| formula | symmetry | functional | result |
|---|---|---|---|
| La4MgMo2O12 | C2/m | r2SCAN+U | calculated direct band gap 2.25 eV |
| TeSe5 | C2 | HSE06 | calculated direct band gap 1.02 eV; calculated E_g (with SOC) 0.87 eV |
| cryolite (Na3AlF6) | - | HSE06 | calculated direct band gap 9.43 eV |
| In2MoO6 | P4_2/mnm | HSE06 | calculated direct band gap 2.40 eV; calculated E_g (with SOC) 2.40 eV; density 6.37 g cm⁻³ |